## Fe4CoNi3 intermetallic in No. 139
GGA-PBEsol results
lattice parameter a: 4.965 Å
c: 6.982 Å

## Zr2TiGa2 intermetallic in No. 127, (100) face, 3.5 Å slab
HSE results
work function Φ: 3.87 eV